DFT results

With PBEsol, we obtain for fcc elemental iron (Fm-3m) (remark: doubtful) a density of states N(E) averaged over approximately EF ± 0.4 eV of 1.624 states/eV per atom and a largest single-site spin moment (m_max) of 0.001 Bohr magnetons. Measurements on it find an ordered moment of 0.7 μB (fcc, for Fe, metastable fcc phase).
Calculations on BaMgIn3 (I4mm) with AM05 yield a density of states N(E) averaged over approximately EF ± 0.4 eV of 0.362 states/eV per atom.